| crystal | system | theory | remark | ¹⁷O quadrupolar coupling constant C_Q [MHz] |
|---|---|---|---|---|
| low-density a-InGaZnO<sub>4</sub> (ρ = 5.53 g/cm³) | O atom (bonded to 2 In, 1 Ga and 1 Zn; 3.01 Å from the defect) at an O vacancy holding one H (charge -1; as H on metal; the missing O was bonded to 1 Ga and 3 Zn; nearest metals Zn at 2.0 Å, Ga at 2.2 Å, Zn at 2.5 Å, Zn at 2.5 Å and Zn at 2.7 Å) | LAK on r²SCAN geometries | such values missed their lab check; a learned potential made the glass; it may ionize in a larger cell; metals trap two of the electrons, and in HSE06 such forms are almost never as stable as charge +1 | -3.51 |